Computed values

| Compound | Space group | Theory | Mean density of states in a window of roughly ±0.4 eV centred on EF [states/eV per atom] |
|---|---|---|---|
| Ba2AuGa3Al4 | P-4m2 | GGA-PBEsol | 0.361 |
| tetragonal Sc₂RuZn₄ intermetallic | P4/nmm | HISS | 0.143 |